Computed values

collision-limit rate theory on r²SCAN-D4//ωB97X-D3(BJ) predicts that the gas-phase protolysis Co(tmeda)Cl2 + (CH3)3CNH2 → Co((CH3)3CNH)(tmeda)Cl + HCl (tmeda: tetramethylethylenediamine) (remark: the same calculation in ωB97M-V missed its lab check on rates; no saddle was found, and the real rate may be far lower) has a log10 k∞ at 100 °C (upper limit, k∞ in cm³ molecule⁻¹ s⁻¹) of -27.8, a log10 k∞ at 200 °C (upper limit, k∞ in cm³ molecule⁻¹ s⁻¹) of -24.3, a log10 k∞ at 300 °C (upper limit, k∞ in cm³ molecule⁻¹ s⁻¹) of -22.0 and a log10 k∞ at 400 °C (upper limit, k∞ in cm³ molecule⁻¹ s⁻¹) of -20.4. collision-limit rate theory on PW6B95-D3(BJ)//ωB97X-D3(BJ) predicts that the gas-phase reaction Ti(CH₃)Cl₃ + HCOOH → Ti(HCOO)(CH₃)Cl₂ + HCl (remark: the same calculation in ωB97M-V missed its lab check on rates; no saddle was found, and the real rate may be far lower; a second search found a slower path, over a saddle) has a log10 k∞ at 100 °C (upper limit, k∞ in cm³ molecule⁻¹ s⁻¹) of -12.8, a log10 k∞ at 200 °C (upper limit, k∞ in cm³ molecule⁻¹ s⁻¹) of -12.2, a log10 k∞ at 300 °C (upper limit, k∞ in cm³ molecule⁻¹ s⁻¹) of -11.8 and a log10 k∞ at 400 °C (upper limit, k∞ in cm³ molecule⁻¹ s⁻¹) of -11.5. collision-limit rate theory on PW6B95-D3(BJ)//ωB97X-D3(BJ) predicts that the gas-phase reaction In(OH)Cl₂ + H₂O → In(OH)₂Cl + HCl (remark: the same calculation in ωB97M-V missed its lab check on rates; no saddle was found, and the real rate may be far lower) has a log10 k∞ at 100 °C (upper limit, k∞ in cm³ molecule⁻¹ s⁻¹) of -21.4, a log10 k∞ at 200 °C (upper limit, k∞ in cm³ molecule⁻¹ s⁻¹) of -18.9, a log10 k∞ at 300 °C (upper limit, k∞ in cm³ molecule⁻¹ s⁻¹) of -17.2 and a log10 k∞ at 400 °C (upper limit, k∞ in cm³ molecule⁻¹ s⁻¹) of -16.0. collision-limit rate theory on PBE0-D3(BJ)//ωB97X-D3(BJ) gives the gas-phase ligand exchange AlH(CH3)Cl + BH3 → AlH2Cl + BH2CH3 (remark: not checked against measurements; no saddle was found, and the real rate may be far lower; the pair may be trapped as a complex) a log10 k∞ at 100 °C (upper limit, k∞ in cm³ molecule⁻¹ s⁻¹) of -9.2, a log10 k∞ at 200 °C (upper limit, k∞ in cm³ molecule⁻¹ s⁻¹) of -9.2, a log10 k∞ at 300 °C (upper limit, k∞ in cm³ molecule⁻¹ s⁻¹) of -9.1 and a log10 k∞ at 400 °C (upper limit, k∞ in cm³ molecule⁻¹ s⁻¹) of -9.1.